At the r2SCAN ΔSCF on r2SCAN+rVV10 geometries level, a Ru atom (bonded to 8 C, and to 3 Ru of the surface) of intact adsorbed (benzene)(1,3-cyclohexadiene)ruthenium on bare Ru(0001) surface (0.99 nm⁻² coverage) (remark: its lab check passed, but had no case like this; partly dissociated, with a bond stretched by over 18%; at best metastable, as a reacted form is lower; less sure for a transition metal in a compound) shows a core-level Ru 3d5/2 binding energy (from the Fermi level, calibrated to one measured line) of 280.04 eV, a core-level Ru 3d5/2 binding-energy shift (relative to the substrate's own line) of 0.04 eV, an initial-state part of the Ru 3d5/2 shift (relative to the substrate's own line) of -0.29 eV and a final-state (screening) part of the Ru 3d5/2 shift (relative to the substrate's own line) of 0.33 eV.